Computed values

| Formula | Symmetry | Case | Theory | Result |
|---|---|---|---|---|
| TiN (titanium nitride) | - | carbon incorporated on the nitrogen sublattice (C_N), on 1 of 16 sublattice sites | GGA-PBEsol | lattice parameter along the a axis 4.210 angstrom; mean dopant–neighbour distance over the 6 closest atoms 2.090 angstrom; relative variation of the volume per atom 0.404 % |
| Ge5Si7 | P3m1 | - | GGA-PBEsol | lattice parameter along the a axis 3.898 angstrom; lattice parameter c 19.33 angstrom |
| ordered CsCl0.5Br0.5 | P4/mmm | selenium incorporated on the chlorine sublattice (Se_Cl), on 1 of 8 sublattice sites | GGA-PBEsol | lattice parameter along the a axis 5.895 angstrom; lattice parameter c 4.202 angstrom; mean dopant–neighbour distance over the 8 closest atoms 3.680 angstrom; relative variation of the volume per atom 0.933 % |
| AgGaTe2 (silver gallium telluride) | I-42d | zinc incorporated on the gallium sublattice (Zn_Ga), on 1 of 8 sublattice sites | r²SCAN | lattice parameter along the a axis 6.357 angstrom; lattice parameter c 12.12 angstrom; mean dopant–neighbour distance over the 4 closest atoms 2.637 angstrom; relative variation of the volume per atom -0.498 % |